InBiTaSbO$_{8}$ (space group Cm) by PBEsol => mass density 7.716 g/cm³, nearest-neighbor distance averaged over all atoms 2.008 Å, a-axis length 15.30 Å, lattice parameter b 3.881 Å, unit cell dimension c 5.475 Å, conventional-cell β 92.19 deg
In$_{3}$GaAlAs$_{5}$ (space group R3m), (11-20) slab, d$_{slab}$ = 8.4 Å by PBEsol => surface formation energy 0.56 J m⁻²
CaY$_{2}$Te$_{2}$Se$_{2}$ (space group P2/m), As incorporated on the Se sublattice (As$_\text{Se}$), sublattice concentration 1/8 by r2SCAN (remark: doubtful: it includes the strain energy of another functional's geometry) => substitution energy E$_{sub}$ 2.60 eV
MgHg2Zn3O6 (space group C2), (100) surface, 15.2 Å film by PBEsol => theoretical VBM–CBM gap 0.44 eV
SnGeSi$_{4}$ (space group Imm2), (010) slab, H-terminated 8.1 Å slab by HSE06 => theoretical VBM–CBM gap 1.58 eV
YScInN$_{3}$ (space group I4mm), O incorporated on the N sublattice (O$_\text{N}$) (next to 4 In, 1 Sc and 1 Y), O doping level: 6.67% by PBEsol => a-axis length 3.330 Å, unit cell dimension c 13.82 Å, average bond length at the dopant site (6 nearest neighbors) 2.386 Å, change in cell volume per atom -0.079 %
Cu$_{4}$Zn (space group I4/m), (110) slab, d$_{slab}$ = 8.2 Å by rSCAN => theoretical VBM–CBM gap 0.00 eV
α-CsSnI$_{3}$ by PBE => a-axis length 6.282 Å, mass density 4.236 g/cm³, nearest-neighbor distance averaged over all atoms 3.401 Å, mean nearest-neighbour (NN) distance of cesium for a coordination number of 12 4.442 Å; vs lab value: a = 6.219 Å (α, cubic perovskite, high-temperature phase, stable above 426 K)
Cd$_{2}$Hg$_{2}$SeTe$_{3}$ (space group R3m) by r2SCAN => average volume per atom 33.8 Å^3/atom
BAlNP (space group R3m), (11-20) surface, 9.5 Å film by SCAN => EA 3.89 eV
HfZrSe$_{2}$Te$_{2}$ (space group P2/m), Sb incorporated on the Te sublattice (Sb$_\text{Te}$), Sb doping level: 25% by PBE+D3(BJ) => DOS near E$_{F}$ (about ±0.4 eV) 0.332 states/eV per atom
C11b WSi$_{2}$, (001) slab, d$_{slab}$ = 15.6 Å by PBEsol => vacuum work function 4.53 eV; vs lab value: WSi2 (I4/mmm): work function 4.7 eV (300 K)
Ag$_{4}$Te$_{3}$ (space group R-3m) by r2SCAN => average volume per atom 24.7 Å^3/atom
CrOCl (space group Pmmn), freestanding sheet, 1L nanosheet by PBEsol+U => VBM depth below vacuum 6.67 eV
InBAsP (space group Pmn2$_{1}$), (100) slab, d$_{slab}$ = 3.7 Å by HSE06@PBE => theoretical VBM–CBM gap 1.97 eV
NiSi (space group Pmmn), (010) slab, d$_{slab}$ = 4.9 Å by PBE => nearest-neighbor distance averaged over all atoms 2.319 Å, height difference between the highest and lowest nuclei in the film 3.196 Å, shortest interatomic distance d$_{min}$ 2.298 Å